Computed values

When Ba2ThUS6 (barium thorium uranium sulfide) (P21/c, no. 14) is calculated with r2SCAN+rVV10, the electron density of states mass is 3.2 m_e, the effective density of conduction states at 300 K is 1.4e+20 per cm³, the distance to the next conduction band of its spin is 0.00 eV, the distance to the conduction bottom of the other spin is 0.75 eV, the hole mass is 21 m_e and the hole density of states mass is 8.4 m_e.

When Na2CeNp2S6 (sodium cerium neptunium sulfide) (C2/m, no. 12) is calculated with r2SCAN+rVV10, the electron density of states mass is 1.8 m_e, the effective density of conduction states at 300 K is 6.2e+19 per cm³, the distance to the next conduction band of its spin is 0.05 eV, the distance to the conduction bottom of the other spin is 0.78 eV, the hole mass is 6.7 m_e and the hole density of states mass is 8.7 m_e.

When Sr2Cu2HfS5 (strontium copper hafnium sulfide) (C2/m, no. 12) is calculated with r2SCAN, the electron density of states mass is 0.70 m_e, the effective density of conduction states at 300 K is 1.5e+19 per cm³, the distance to the next conduction band is 1.54 eV, the hole mass is 0.83 m_e, the hole density of states mass is 0.95 m_e and the effective density of valence states at 300 K is 2.3e+19 per cm³.

We ran r2SCAN on alpha-NaVO3 (C2/c, no. 15) and found that its electron density of states mass is 22 m_e, its effective density of conduction states at 300 K is 2.5e+21 per cm³, its distance to the next conduction band is 0.00 eV, its hole mass is 5.8 m_e, its hole density of states mass is 9.0 m_e and its effective density of valence states at 300 K is 6.7e+20 per cm³.

We ran r2SCAN+rVV10 on Th6IrCl15 (thorium iridium chloride) (Im-3m, no. 229) and found that its electron density of states mass is 5.2 m_e, its effective density of conduction states at 300 K is 3e+20 per cm³, its distance to the next conduction band is 0.16 eV, its hole mass is 1.1 m_e, its hole density of states mass is 5.2 m_e and its effective density of valence states at 300 K is 3e+20 per cm³.

We ran r2SCAN on NaHfAsSe (R3m, no. 160) and found that its electron density of states mass is 2.5 m_e, its effective density of conduction states at 300 K is 9.8e+19 per cm³, its distance to the next conduction band is 2.07 eV, its hole mass is 0.38 m_e, its hole density of states mass is 1.0 m_e and its effective density of valence states at 300 K is 2.5e+19 per cm³.

When Tm6WO12 (R-3) is calculated with r2SCAN, the electron density of states mass is 11 m_e, the effective density of conduction states at 300 K is 9.8e+20 per cm³, the distance to the next conduction band is 0.09 eV, the hole mass is 3.4 m_e, the hole density of states mass is 11 m_e and the effective density of valence states at 300 K is 9.2e+20 per cm³.

We ran r2SCAN on LaY2N3 (lanthanum yttrium nitride) (C2/m, no. 12) and found that its electron density of states mass is 0.53 m_e, its effective density of conduction states at 300 K is 9.7e+18 per cm³, its distance to the next conduction band is 1.23 eV, its hole mass is 0.61 m_e, its hole density of states mass is 1.6 m_e and its effective density of valence states at 300 K is 5.1e+19 per cm³.

When Cs2Rb2HgSb2 (cesium rubidium mercury antimonide) (R-3m, no. 166) is calculated with r2SCAN+rVV10, the electron density of states mass is 0.29 m_e, the effective density of conduction states at 300 K is 3.9e+18 per cm³, the distance to the next conduction band is 0.83 eV, the hole mass is 2.7 m_e, the hole density of states mass is 8.1 m_e and the effective density of valence states at 300 K is 5.8e+20 per cm³.

We ran r2SCAN+U on FeF3 (P6/mmm) and found that its electron density of states mass is 36 m_e, its effective density of conduction states at 300 K is 5.4e+21 per cm³, its distance to the next conduction band of its spin is 0.00 eV, its hole mass is 4.8 m_e, its hole density of states mass is 7.6 m_e and its effective density of valence states at 300 K is 5.2e+20 per cm³.

We ran r2SCAN+rVV10 on CsRb2LaCl6 (cesium rubidium lanthanum chloride) (R3, no. 146) and found that its electron density of states mass is 37 m_e, its effective density of conduction states at 300 K is 5.6e+21 per cm³, its distance to the next conduction band is 0.06 eV, its hole mass is 26 m_e, its hole density of states mass is 25 m_e and its effective density of valence states at 300 K is 3.1e+21 per cm³.

We ran r2SCAN on LiGdO2 (P21/c) and found that its electron density of states mass is 0.56 m_e, its effective density of conduction states at 300 K is 1.1e+19 per cm³, its distance to the next conduction band of its spin is 0.68 eV, its hole mass is 3.1 m_e, its hole density of states mass is 6.0 m_e and its effective density of valence states at 300 K is 3.7e+20 per cm³.